DFT results

Q: What does r2SCAN meta-GGA give for orthorhombic KRbTiCl$_5$ [Pmmm, no. 47] (superlattice with 1/1 periodicity)?
A: The enthalpy of formation is -2.09 eV per atom.

Task: estimate the HSE06 hybrid DFT result for MnSeS [P-3m1] (4 + 4 superlattice).
Answer: net magnetic moment μ 1.00 μ_B/atom

Task: estimate the WC result for tetragonal FePd$_2$Cu [P4/mmm, no. 123].
Answer: theoretical bandgap energy 0.00 eV

Task: estimate the r2SCAN+D3(BJ) result for monoclinic Hf$_2$Zr$_2$S$_7$Te [Cm, no. 8].
Answer: unit cell dimension a 25.08 Å, lattice parameter b 3.683 Å, c 6.372 Å, ρ 5.194 g/cm³, mean nearest-neighbour distance 2.564 Å and lattice parameter β (conventional cell) 104.5 deg

Task: estimate the TASK result for a sheet of NbS2H (two layers, parallel, S over S).
Answer: E$_{vac}$ − E$_{CBM}$ 4.09 eV

Q: What does HSE06 hybrid DFT give for monoclinic YFeC$_2$ [Cc, no. 9] (remark: doubtful: it includes the strain energy of another functional's geometry)?
A: The enthalpy of formation is 0.01 eV per atom.

Task: estimate the r2SCAN meta-GGA result for HfRuGe [P-6m2].
Answer: unit cell dimension a 4.290 Å, c 3.108 Å, ρ 11.80 g/cm³, mean nearest-neighbour distance 2.626 Å and mean nearest-neighbour (NN) distance of germanium for a coordination number of 3 2.477 Å

Q: What does LMBJ give for trigonal Sr$_2$MgH$_6$ [P$\bar{3}$m1, no. 164]?
A: The hole effective mass (harmonic mean over directions) is 0.768 m₀.

Q: What does HSE06 hybrid DFT give for monoclinic Sr$_2$Sb$_2$O$_4$BrCl [Pm, no. 6] (superlattice with 1/1 periodicity)?
A: The volume is 22.1 Å³ per atom.

Q: What does HSE12s give for tetragonal ordered InSe$_{0.5}$S$_{0.5}$ [P4/mmm, no. 123] (superlattice with 3/3 periodicity)?
A: The density of electronic states g(E) within roughly 0.4 eV on either side of the Fermi level is 0.401 states/eV per atom.

Task: estimate the rVV10 result for a free-standing 2D crystal of ErHCl (bilayer, 180° twist, Cl on top of Cl).
Answer: net magnetic moment μ 0.88 μ_B/atom

Task: estimate the PBEsol+DMFT result for tetragonal Ta$_2$MoWN$_2$ [P4mm, no. 99] (superlattice with 1/1 periodicity).
Answer: max. long-lived d moment (PM state) 0.059 μB, largest instantaneous d-shell moment m$_{inst}$ 1.690 μB and mass enhancement m*/m 1.022

Task: estimate the PET-OMat-S (machine-learned potential) result for orthorhombic CsRbCaMgSb$_2$ [Pmm2, no. 25] (superlattice with 1/1 periodicity).
Answer: bulk modulus B 18 GPa

Q: What does DFT (PBEsol) give for rhombohedral MgZnC [R$\bar{3}$m, no. 166] (superlattice with 2/2 periodicity)?
A: The enthalpy of formation is 0.44 eV per atom.

Task: estimate the r2SCAN meta-GGA result for PdPtNi6 [P-3m1] (2 + 2 superlattice).
Answer: net magnetic moment μ 0.71 μ_B/atom

Task: estimate the DFT (PBEsol) result for rhombohedral Cr$_3$Mo$_3$Ge$_2$ [R$\bar{3}$, no. 148] (superlattice with 2/2 periodicity).
Answer: bulk modulus B 252 GPa